Simulation summary

Crystal; Symmetry; Case; Method; Remark; ¹⁷⁷Hf Fermi contact hyperfine interaction [MHz]; ¹⁷⁷Hf dipolar HFC A_dip (A∥ = A_iso + 2A_dip) [MHz]
monoclinic HfO2; P21/c; C on O's site next to C on O's site, charge -1, spin 1/2, on the O site with 4 Hf at a mean 2.20 Å and the O site with 3 Hf at a mean 2.08 Å, about C1 symmetry, nucleus: Hf with 6 O at 2.07 to 2.27 Å and 1 C at 2.35 Å, 3.7 Å from the atom with the most spin; HSE; "hardly checked against measurements for such a metal; the orbital term is left out, and may be large; the isotropic part lacks core polarization"; 20.9; 4.20